Calculated properties

According to r2SCAN+rVV10, AgAuBi2Rb4 (space group C2/m, monoclinic) has an effective mass of holes at an angle of 19° to [101] of 1.7 m0, a hole effective mass at 20° from the c axis of 2.4 m0 and a hole effective mass along [010] of 5.9 m0. According to r²SCAN, Ag2BaF8Ru (space group P2/m, monoclinic) has a hole effective mass at 2° from the c axis of 18 m0. According to r2SCAN+U+rVV10, Cl4FeK (space group Pnna, orthorhombic) has a hole effective mass along [010] of 8.8 m0, a c-axis hole mass m_h,c of 16 m0 and an effective hole mass parallel to a of 19 m0. At the r²SCAN level, NbO6ScSn (space group P4_2nm, tetragonal) shows a hole eff. mass (ab plane) of 1.8 m0 and a c-axis hole mass m_h,c of 2.1 m0. At the r2SCAN+rVV10 level, C11H15Cl2NO6 (space group P-1, triclinic) shows a m* of holes at 3° from the a-axis of 2.2 m0 and an effective mass of holes at an angle of 21° to [111] of 18 m0. According to r2SCAN+rVV10, Ag2F2O5P2 (space group C2/c, monoclinic) has a hole effective mass at 15° from the c axis of 2.2 m0, a hole effective mass at 15° from the a* axis of 12 m0 and a hole effective mass along [010] of 34 m0. According to r2SCAN+U, F8FeH2Na2 (space group C2/m, monoclinic) has a hole effective mass at 7° from the a* axis of 8.0 m0, a hole effective mass along [010] of 12 m0 and a hole effective mass at 7° from the c axis of 19 m0. At the r²SCAN level, BeF5NaSr (space group C2/c, monoclinic) shows a m* of holes at 8° from the a-axis of 25 m0. According to r2SCAN+rVV10, RbPd2Se3 (space group R-3m) has a hole eff. mass (ab plane) of 1.3 m0 and a c-axis hole mass m_h,c of 7.0 m0. According to r²SCAN, LaO9V3 (space group P2_1/m, monoclinic) has a hole effective mass along [010] of 5.0 m0, a hole effective mass at 24° from the c axis of 5.1 m0 and a hole effective mass at 24° from the a* axis of 28 m0. According to r2SCAN+rVV10, C9H14AgN3O5 (space group P-1, triclinic) has an effective hole mass parallel to a of 1.4 m0 and a m_h* (10° from b) of 2.2 m0. According to r2SCAN+rVV10, K3Sb2Te6Y (space group C2/m, monoclinic) has an effective hole mass parallel to a of 0.43 m0, a hole effective mass along [010] of 0.43 m0 and a hole effective mass m_h* normal to the (001) plane of 22 m0. At the r²SCAN level, BaF6Mg (space group C2/m, monoclinic) shows a hole effective mass at 20° from the c axis of 1.7 m0, an effective mass of holes at an angle of 8° to [101] of 10 m0 and a hole effective mass along [010] of 36 m0. According to r²SCAN, CaNa4O18P6 (space group C2/c, monoclinic) has a hole effective mass at 5° from the c axis of 8.3 m0, a hole effective mass at 5° from the a* axis of 26 m0 and a hole effective mass along [010] of 47 m0. According to r2SCAN+rVV10, C16H20O3 (space group P-1, triclinic) has a hole effective mass at 13° from the c axis of 2.8 m0, an effective hole mass at 3 degrees from the direction perpendicular to the a–c plane of 5.0 m0 and a hole effective mass at 14° from the a* axis of 12 m0. At the r2SCAN+rVV10 level, HgP2Rb4S8 (space group P-1, triclinic) shows an effective mass of holes at an angle of 20° to [110] of 0.91 m0, an effective mass of holes at an angle of 22° to [1−10] of 1.3 m0 and a hole effective mass m_h* normal to the (001) plane of 18 m0. At the r2SCAN+rVV10 level, Ca3PbSe4 (space group Cmmm, orthorhombic) shows an effective hole mass parallel to a of 0.44 m0, a c-axis hole mass m_h,c of 0.80 m0 and a hole effective mass along [010] of 19 m0. At the r²SCAN level, CaMgO8S2 (space group P-3m1, trigonal) shows a hole eff. mass (ab plane) of 1.9 m0 and a c-axis hole mass m_h,c of 38 m0. At the r2SCAN+rVV10 level, C5H4O2S3 (space group P21/c) shows a hole effective mass along [010] of 4.1 m0, a hole effective mass at 12° from the c axis of 9.9 m0 and a hole effective mass at 12° from the a* axis of 22 m0. At the r²SCAN level, Gd6IrO12 (space group R-3, rhombohedral) shows a hole eff. mass (ab plane) of 3.7 m0 and a c-axis hole mass m_h,c of 10 m0. At the r2SCAN+rVV10 level, TlPuSe2 (space group P63/mmc) shows a hole eff. mass (ab plane) of 0.43 m0. At the r²SCAN level, Ba2SrU3N8 (space group R3m) shows a hole eff. mass (ab plane) of 2.0 m0 and a c-axis hole mass m_h,c of 1.8 m0. At the r²SCAN level, Cd4S6Si (space group Cc, monoclinic) shows a m* of holes at 4° from the a-axis of 1.1 m0, a hole effective mass along [010] of 1.3 m0 and a m_h* (4° from c*) of 4.4 m0. At the r²SCAN level, MnNa2O6Tl2 (space group C2/m, monoclinic) shows a hole effective mass along [010] of 3.9 m0, a hole effective mass at 16° from the a* axis of 8.1 m0 and a hole effective mass at 16° from the c axis of 18 m0. According to r²SCAN, In2S3 (space group R-3, rhombohedral) has a hole eff. mass (ab plane) of 0.78 m0 and a c-axis hole mass m_h,c of 2.9 m0. According to r2SCAN+rVV10, As2GaK2 (space group P2_1/c, monoclinic) has a hole effective mass along [010] of 1.0 m0, a m* of holes at 9° from the a-axis of 3.2 m0 and a m_h* (9° from c*) of 6.0 m0. At the r2SCAN+rVV10 level, C12H16K2MgN12O16 (space group C2/m, monoclinic) shows a m* of holes at 9° from the a-axis of 7.4 m0. At the r2SCAN+rVV10 level, PbS4Sr3 (space group Pmmm, orthorhombic) shows a hole effective mass along [010] of 0.22 m0, a c-axis hole mass m_h,c of 0.91 m0 and an effective hole mass parallel to a of 1.3 m0. According to r²SCAN, O12Re2Sr4Zn (space group R-3m, rhombohedral) has a hole eff. mass (ab plane) of 2.4 m0 and a c-axis hole mass m_h,c of 4.9 m0. At the r2SCAN+rVV10 level, Cl2I4PtRb2 (space group C2/m, monoclinic) shows a hole effective mass along [010] of 0.52 m0, a c-axis hole mass m_h,c of 0.62 m0 and an effective hole mass m_h along the reciprocal axis a* of 10 m0. According to r²SCAN, rhombohedral pyrochlore La3O14Sb3Zn2 has a hole eff. mass (ab plane) of 2.2 m0 and a c-axis hole mass m_h,c of 1.1 m0. According to r2SCAN+U, Mn2VO6 (space group P42/mnm) has a hole eff. mass (ab plane) of 2.1 m0 and a c-axis hole mass m_h,c of 8.1 m0.